## GaTeI (#58)
r2SCAN results
principal EFG component V<sub>zz</sub> at I: 61.80 10²¹ V/m²
field-gradient asymmetry (V<sub>xx</sub> − V<sub>yy</sub>)/V<sub>zz</sub> at the I nucleus: 0.09
highest ν<sub>NQR</sub>(¹²⁷I): 307.9 MHz

## TaI2F7 (C2/c)
r2SCAN results
principal EFG component V<sub>zz</sub> at I: 251.24 10²¹ V/m²
field-gradient asymmetry (V<sub>xx</sub> − V<sub>yy</sub>)/V<sub>zz</sub> at the I nucleus: 0.02
highest ν<sub>NQR</sub>(¹²⁷I): 1253.8 MHz

## In<sub>2</sub>PtI<sub>6</sub> (#225)
r2SCAN+rVV10 results
principal EFG component V<sub>zz</sub> at I: 76.31 10²¹ V/m²
field-gradient asymmetry (V<sub>xx</sub> − V<sub>yy</sub>)/V<sub>zz</sub> at the I nucleus: 0.00
highest ν<sub>NQR</sub>(¹²⁷I): 380.9 MHz

## scheelite-type AgIO<sub>4</sub>
r2SCAN+D4 results
principal EFG component V<sub>zz</sub> at I: 0.41 10²¹ V/m²
field-gradient asymmetry (V<sub>xx</sub> − V<sub>yy</sub>)/V<sub>zz</sub> at the I nucleus: 0.00
highest ν<sub>NQR</sub>(¹²⁷I): 2.10 MHz

## SnIBr (#62)
r2SCAN results
principal EFG component V<sub>zz</sub> at I: -31.86 10²¹ V/m²
field-gradient asymmetry (V<sub>xx</sub> − V<sub>yy</sub>)/V<sub>zz</sub> at the I nucleus: 0.00
highest ν<sub>NQR</sub>(¹²⁷I): 159.0 MHz

## ordered TeIBr (#82)
r2SCAN+D4 results
principal EFG component V<sub>zz</sub> at I: 124.49 10²¹ V/m²
field-gradient asymmetry (V<sub>xx</sub> − V<sub>yy</sub>)/V<sub>zz</sub> at the I nucleus: 0.06
highest ν<sub>NQR</sub>(¹²⁷I): 620.8 MHz

## InI2F (Cmcm)
r2SCAN+rVV10 results
principal EFG component V<sub>zz</sub> at I: 77.11 10²¹ V/m²
field-gradient asymmetry (V<sub>xx</sub> − V<sub>yy</sub>)/V<sub>zz</sub> at the I nucleus: 0.07
highest ν<sub>NQR</sub>(¹²⁷I): 384.5 MHz

## CsICl<sub>2</sub> (#166)
r2SCAN results
principal EFG component V<sub>zz</sub> at I: 177.62 10²¹ V/m²
field-gradient asymmetry (V<sub>xx</sub> − V<sub>yy</sub>)/V<sub>zz</sub> at the I nucleus: 0.00
highest ν<sub>NQR</sub>(¹²⁷I): 886.4 MHz

## Ga2ICl7 (C2), element: I
r2SCAN+D4 with spin-orbit coupling results
principal EFG component V<sub>zz</sub> at I: 199.46 10²¹ V/m²
field-gradient asymmetry (V<sub>xx</sub> − V<sub>yy</sub>)/V<sub>zz</sub> at the I nucleus: 0.01
¹²⁷I NQCC: 3318.1 MHz
highest ν<sub>NQR</sub>(¹²⁷I): 995.4 MHz

## CsIBr<sub>2</sub> (#62)
r2SCAN+rVV10 results
principal EFG component V<sub>zz</sub> at I: 160.24 10²¹ V/m²
field-gradient asymmetry (V<sub>xx</sub> − V<sub>yy</sub>)/V<sub>zz</sub> at the I nucleus: 0.02
highest ν<sub>NQR</sub>(¹²⁷I): 799.7 MHz

## CsI<sub>2</sub>F (#123)
r2SCAN+rVV10 results
principal EFG component V<sub>zz</sub> at I: 129.95 10²¹ V/m²
field-gradient asymmetry (V<sub>xx</sub> − V<sub>yy</sub>)/V<sub>zz</sub> at the I nucleus: 0.00
highest ν<sub>NQR</sub>(¹²⁷I): 648.5 MHz

## CsIF<sub>2</sub> (#166)
r2SCAN+rVV10 results
principal EFG component V<sub>zz</sub> at I: 201.15 10²¹ V/m²
field-gradient asymmetry (V<sub>xx</sub> − V<sub>yy</sub>)/V<sub>zz</sub> at the I nucleus: 0.00
highest ν<sub>NQR</sub>(¹²⁷I): 1003.9 MHz

## ordered Ag<sub>2</sub>I<sub>0.5</sub>Cl<sub>2.5</sub> (#12)
r2SCAN+D4 results
principal EFG component V<sub>zz</sub> at I: 192.30 10²¹ V/m²
field-gradient asymmetry (V<sub>xx</sub> − V<sub>yy</sub>)/V<sub>zz</sub> at the I nucleus: 0.02
highest ν<sub>NQR</sub>(¹²⁷I): 959.6 MHz

## GaIBr<sub>4</sub>Cl<sub>4</sub> (#1)
r2SCAN results
principal EFG component V<sub>zz</sub> at I: 201.41 10²¹ V/m²
field-gradient asymmetry (V<sub>xx</sub> − V<sub>yy</sub>)/V<sub>zz</sub> at the I nucleus: 0.01
highest ν<sub>NQR</sub>(¹²⁷I): 1005.2 MHz

## InI<sub>2</sub>Cl (#139)
r2SCAN+rVV10 results
principal EFG component V<sub>zz</sub> at I: 87.84 10²¹ V/m²
field-gradient asymmetry (V<sub>xx</sub> − V<sub>yy</sub>)/V<sub>zz</sub> at the I nucleus: 0.00
highest ν<sub>NQR</sub>(¹²⁷I): 438.4 MHz

## CdI2-type MgI<sub>2</sub>
r2SCAN results
principal EFG component V<sub>zz</sub> at I: -4.02 10²¹ V/m²
field-gradient asymmetry (V<sub>xx</sub> − V<sub>yy</sub>)/V<sub>zz</sub> at the I nucleus: 0.00
¹²⁷I NQCC: 66.80 MHz

## H5IO3 (P21), element: I
r2SCAN+D4 with spin-orbit coupling results
principal EFG component V<sub>zz</sub> at I: 190.15 10²¹ V/m²
field-gradient asymmetry (V<sub>xx</sub> − V<sub>yy</sub>)/V<sub>zz</sub> at the I nucleus: 0.01
¹²⁷I NQCC: 3163.3 MHz
highest ν<sub>NQR</sub>(¹²⁷I): 949.0 MHz